First-principles data

Crystal, Symmetry, Case, Method, Remark, Result
"gas-phase dissociative electron capture by Pt(NH2)(2,4-pentanedionate) yielding Pt(NH2)⁻ and the neutral 2,4-pentanedionate radical", -, acac: acetylacetonato, ωB97M-V//ωB97X-D3(BJ), not checked against measurements, thermodynamic threshold energy at 0 K 2.15 eV
surface reaction MoBr3(a) → MoBr2(a) + Br(a) on the Si termination of hexagonal MoSi2(10-11), -, -, optB88-vdW//rev-vdW-DF2, the same calculation in rev-vdW-DF2 missed its lab check; the surface itself rearranges, E_a from the adsorbed reactant 0.45 eV
"Al2O3 (amorphous, 7.2 surface F per nm²)", -, "surface Al atom (bonded to F and 3 O; 1.5 Å below the adsorbate-free surface's top heavy atom) beside reacted SiHCl3 (split into Cl2HSi (on O) and Cl (on Al)), surface concentration Γ = 0.90 nm⁻²", HSE06 ΔSCF on r2SCAN+rVV10 geometries, "its lab check passed, but had no case like this; one small patch, and a learned potential made the glass; the surface is metastable, as it has a lower form; other products may be lower", Al 2p3/2 relative binding energy (substrate line set to zero) -0.18 eV
gas-phase reaction Ru(cyclo[CHCHCHCHN])(EtCp) + C6H5OH → Ru(OC6H5)(cyclo[CHCHCHCHN]) + EtCpH, -, "second reactant: a molecular model of a phenolic hydroxyl; surface modeled: an oxidised carbon mask, or a resist; EtCpH: 1-ethylcyclopentadiene", ωB97X-D3(BJ), -, length of the newly formed H–C bond in the second product 1.11 Å; Mayer's bond order for the new hydrogen-carbon bond in the second-listed product 0.92
a single V adatom on bare AlN(10-10), -, -, rev-vdW-DF2, the same calculation in r2SCAN+rVV10 missed its lab check on metal adatoms, adatom binding energy relative to the free atom (negative = bound) -3.387 eV
quartz (silicon(IV) oxide), P3_221, "lithium–gallium complex (Li_i–Ga_Si), charge +1, spin 1/2, about C1 symmetry, nucleus: O with 2 Si at 1.59 to 1.64 Å, 2.52 Å from the atom with the most spin", r2SCAN on HSE06 geometries, "HSE06, which gave the structure, may spread the hole too far", oxygen-17 quadrupole coupling constant (QCC) -4.30 MHz; spin density integrated over the atom's Voronoi cell 0.097 electrons
InAlP2 (P-4m2) with a substitutional Zn concentration of 3.4×10²⁰/cm³ (3.12% of Al lattice sites), -, "neutral dopants arranged periodically in an ordered alloy, fixed undoped r2SCAN cell, without spin-orbit interaction", LAK on r2SCAN geometries, not checked against measurements, "Fermi velocity relative to that of the undoped band, corrected for supercell zone folding 0.99; unfolded spectral weight at the Fermi level 83 %; Zn character of the band at the Fermi surface 2.2 %; replaced-atom character of the undoped band at the Fermi surface 0.2 %"
GaAs (gallium monoarsenide), -, "niobium incorporated on the gallium sublattice (Nb_Ga), total spin moment of 1 μB in the +1 charge state and 2 μB in the 0 charge state", DD-r2SCAN, such values missed their lab check, "energy released on relaxing charge state +1 from the equilibrium geometry of charge state 0 to its own 0.10 eV; S_HR in charge state +1, from the geometry of charge state 0 4.7; ħω_eff, charge state q = +1, along the +1/0 configuration coordinate 20 meV; energy released on relaxing charge state 0 from the equilibrium geometry of charge state +1 to its own 0.10 eV; S_HR in charge state 0, from the geometry of charge state +1 4.6; ħω_eff, charge state q = 0, along the +1/0 configuration coordinate 21 meV"
non-crystalline In-Ga oxide of metal composition In:Ga = 1:5, -, "O atom (bonded to 1 In and 2 Ga at 1.84 to 2.18 Å), non-defective cell, melt-quench realization 3", r2SCAN meta-GGA, such values missed their lab check; a learned potential made the glass, ¹⁷O QCC (C_Q) -5.58 MHz; electric-field-gradient (EFG) asymmetry η 0.86
cubic Ga7AlAs8, F-43m, "strontium incorporated on the gallium sublattice (Sr_Ga), ordered alloy, 24g site, 4 As neighbours at a mean 2.46 Å", DD-RSH-CAM, may be too deep; this method missed its lab check on levels, zero-phonon line for electron capture in charge state 0 1.21 eV
cubic Co (cobalt metal), Fm-3m, "Mn_Co + O_i defect complex, 108-site supercell, pair separation 1.84 Å, 3 common host neighbors, O coordinated by 3 Co", r2SCAN meta-GGA, -, change in relaxation volume upon pair formation 1.0 Å³; largest displacement among the host lattice atoms 0.35 Å; net Bader charge of manganese 0.70 e; minimum Mn-Co distance 2.50 Å; displacement of Mn from the ideal lattice site 0.04 Å; net Bader charge of oxygen -1.07 e
dissociation of adsorbed Hf(NH3)Br4 into adsorbed Hf(NH2)Br4 and H on the Hf/N-terminated HfN(100) surface, -, -, r2SCAN+rVV10//rev-vdW-DF2, this method puts whole depositions too far uphill, "reaction energy relative to isolated adsorbed species, without coadsorbate interactions -0.75 eV"
surface reaction Pt(CH3)2(CO)2(ads) + O(ads) → Pt(CH3)2(CO)(ads) + CO2(ads) on Pt(111), -, -, harmonic transition-state theory on optB88-vdW//rev-vdW-DF2, the same calculation in rev-vdW-DF2 missed its lab check on barriers, "log10 k_fwd (s⁻¹ per site, unit coverages) at 200 °C 1.9; log10 k_fwd (s⁻¹ per site, unit coverages) at 300 °C 3.8; log10 k_fwd (s⁻¹ per site, unit coverages) at 400 °C 5.2; log10 of the reverse rate constant in s⁻¹ at 300 °C, per site at unit coverages -2.5"
(10-10) surface of β-Si3N4 with NH2 and NH coverages of 4.5 and 4.5 nm⁻², -, "F atom (bonded to W; one of 6 alike) of intact adsorbed WF6, surface concentration Γ = 0.76 nm⁻²", r2SCAN+rVV10, a bond of the surface opens, d(F–W) 1.88 Å; z coordinate relative to the highest non-hydrogen atom of the slab without adsorbate 2.2 Å
glassy ZnSnO3, -, "reaction Zn-O + HCl → Zn-Cl + H-O of one molecule with one Zn-O bond, typical 2.1 Å Zn–O bond, attacked Zn bonded to 6 O, leaving O to 3 Zn and 1 Sn at angles 89°, 107°, 148° to the bond, in the product", r2SCAN+rVV10, a learned potential made the glass; other bonds change too; the molecule falls apart with no barrier, attacked-Zn Bader charge 1.32 e; net Bader charge on the departing O -1.31 e; Bader charge on the Cl atom of the molecule -0.66 e; Bader charge on the transferred H atom 0.67 e
Ti(CH3)2Cp2 adsorbed on Si/Ti-terminated Ti5Si3(0001), -, -, detailed balance with unit sticking on rev-vdW-DF2, this method missed its lab check on binding energies; the program warned about an electronic state, log10(k_des/s⁻¹) at 200 °C -1.1; log10(k_des/s⁻¹) at 300 °C 2.2; log10(k_des/s⁻¹) at 400 °C 4.6
shorted MIM capacitor with a wurtzite AlN(0001) dielectric and Nb(111) electrodes, -, "single-domain slab with 8 cation planes, bcc niobium strained to fit it, atomically abrupt interfaces", PBEsol on r2SCAN+rVV10 geometries, not checked against measurements; an electrode reconstructed, out-of-plane electric field in the film (negative when opposite to the polarization) 1.1 MV/cm
gaseous GaCl2(NiPr2)⁻, -, "doublet, anion of: dichloro(diisopropylamido)gallium", ωB97X-D3(BJ), -, Hirshfeld charge q(Ga) 0.18 e; per-atom Cl Hirshfeld charge -0.39 e; summed Hirshfeld atomic charges of the diisopropylamido ligand -0.43 e; Hirshfeld N_α − N_β for the Ga atom 0.65; integrated spin density on each Cl atom (Hirshfeld partitioning) 0.10; Hirshfeld spin population on the diisopropylamido ligand 0.16
fluorinated (-111) facet of m-HfO2 carrying 18.3 F per square nanometre, -, "ligand transfer F* + SnCl2 → Cl* + SnFCl, which hands Cl to a top Hf atom (originally bonded to 5 F and 3 O), periodic surface cell, 1.31 nm² in area", ωB97M-V//r2SCAN+rVV10, "r2SCAN+rVV10 missed its lab check on barriers; a lower path may exist; the barrier may be largely the molecule's release from another site; the products lie above the transition state; the saddle covers only part of the step; the starting site has a lower form; the surface is metastable, as it has a lower form", activation energy from the adsorbed state 0.87 eV; transition state energy with respect to the separated reactants -0.34 eV
4H-SiC, P63mc, "Ga on Si's site next to interstitial C, 4H polytype, charge 0, spin 1/2, on the quasi-cubic site of Si, about Cs symmetry, nucleus: Si with 4 C at 1.86 to 1.90 Å, 3.27 Å from the atom with the most spin, mean of 2 alike", PBEsol on HSE06 geometries, "rough, as it's sensitive to the k-mesh; the isotropic part lacks core polarization", A_iso(²⁹Si) -14.1 MHz; ²⁹Si anisotropic hyperfine parameter b (with A∥ = a + 2b) -0.21 MHz
individual Bi adatom at the Ir(111) B-step with triangular microfacets, -, -, RPBE, the same calculation in r2SCAN+rVV10 missed its lab check on metal adatoms, "adsorption energy of the adatom attached to the step from the lower terrace, free-atom reference (negative = bound) -4.138 eV"
amorphous oxide with a metal composition of In:Ga:Zn = 4:2:3, -, "15 O atoms (those within 4 Å of the defect) at an O vacancy with one H 2.2 Å away (charge -1; as H on metal; the missing O was bonded to 1 In, 1 Ga and 2 Zn; the metals nearest to the vacant site are Zn at 1.4 Å, Ga at 1.5 Å, Zn at 2.0 Å, In at 2.4 Å and Zn at 3.4 Å)", r2SCAN meta-GGA, "not checked against measurements; a learned potential made the glass; it may ionize in a larger cell; metals trap two of the electrons, and in HSE06 such forms are almost never as stable as charge +1; without the cell's charged background, about 0.2 eV higher per unit of positive charge", mean initial-state O 1s core-level shift (CLS) in binding energy vs. the same atoms without the defect -0.09 eV
amorphous oxide with a metal composition of In:Ga:Zn = 5:1:6, -, "O atom (neighbours Zn at 2.00 Å (which has 5 O), In at 2.11 Å (6 O), In at 2.15 Å (5 O), In at 2.28 Å (6 O)), non-defective cell, melt-quench realization 5", LAK ΔSCF on r2SCAN geometries, not checked against measurements; a learned potential made the glass, ΔE_B(O 1s) with respect to the pristine-film O average -0.42 eV
non-crystalline Ga-Zn oxide of metal composition Ga:Zn = 5:1, -, "O atom (bonded to 3 Ga at 1.81 to 1.88 Å) (the lower in coupling of 2 such), non-defective cell, melt-quench realization 5", HSE06 on r2SCAN geometries, such values missed their lab check; a learned potential made the glass, ¹⁷O QCC (C_Q) 5.05 MHz